Calculated properties

Within PBEsol on r²SCAN+rVV10 geometries, a free-standing (001) film of 2 cation layers cut from non-polar orthorhombic (Pbcn) Hf0.5Zr0.5O2 (indexed on a 5.0 × 5.7 × 5.2 Å cell, Hf and Zr in alternate planes, bare) (remark: not checked against measurements) is found to have an energy of the crystal that it was cut from relative to the bulk monoclinic (P21/c) phase of 146.6 meV per cation.

Within r²SCAN+rVV10, a slab model of the orthorhombic Pca21 ZrO₂ (111) surface (free-standing, 3 cation layers) (polar c axis, bare surfaces) (remark: not checked against measurements) is found to have an energy of the crystal that it was cut from relative to the bulk monoclinic (P21/c) phase of 34.8 meV per cation and a vacuum level at the polarization's positive face minus that at its negative face of -0.77 eV.

Within r²SCAN+rVV10, a free-standing (110) slab of tetragonal (P42/nmc) HfO₂ with 6 cation layers (planes indexed using lattice constants 3.6, 3.6, 5.2 Å, after adsorption of 2 HF on each face of the 26 Å² cell) (remark: not checked against measurements) is found to have an energy of the crystal that it was cut from relative to the bulk monoclinic (P21/c) phase of 127.8 meV per cation.